Calculated properties

According to r2SCAN+rVV10, Bi12GeO20(100) (I23)/HfZrO4(001) (P21) [ferroelectric hafnia (100)] has an interfacial work of separation of 1.37 J/m^2, a shortest nearest-neighbour distance across the interface of 2.02 Å and an interface dipole of -1.12 eV.

According to r2SCAN+rVV10, P63/mmc Nb2AlC(0001) on R-3m GaGeTe(0001) (remark: this method failed a lab check: work of separation) has an interfacial work of separation of 1.61 J/m^2.

At the r2SCAN+rVV10 level, Fm-3m Pt(100) on I4/mmm Sr2TiO4(001) (remark: this method failed a lab check: work of separation) shows an interfacial work of separation of 1.46 J/m^2.

At the r2SCAN+rVV10 level, Gd3NbO7(010) (Cmcm)/MgS(100) (Fm-3m) shows an interfacial work of separation of 0.827 J/m^2, a shortest nearest-neighbour distance across the interface of 1.86 Å and an interface dipole of 0.678 eV.

At the DFT-r2SCAN level, La2O5Zr (Pnma, No. 62) shows a mean atomic volume of 17 Å3/atom.

According to r2SCAN+rVV10 with HSE06 band edges, a PtSeS/MgAl2Se4 heterobilayer (remark: this method failed a lab check: barrier for holes) has a valence band offset E_v(bottom layer) − E_v(top layer) of 1.29 eV.

According to r2SCAN+rVV10, Pb2ZrTiO6(110) (I4mm) [perovskite (100)]/Sr3Sn2O7(100) (Cmcm) has an interfacial work of separation of 2.82 J/m^2, a shortest nearest-neighbour distance across the interface of 1.94 Å and an interface dipole of 1.42 eV.

At the r2SCAN+rVV10 level, Pnma IrGe(011) on I4/mmm KAgO(110) (remark: this method failed a lab check: work of separation) shows an interfacial work of separation of 0.996 J/m^2.